DFT results

| formula | space group | functional | remark | ΔE_mix vs. Cm CaTlInBr4 and Cm CaTlInCl4 [meV atom⁻¹] |
|---|---|---|---|---|
| monoclinic CaTlInBr3Cl | Cm | HSE | doubtful: it includes the strain energy of another functional's geometry | 4.662 |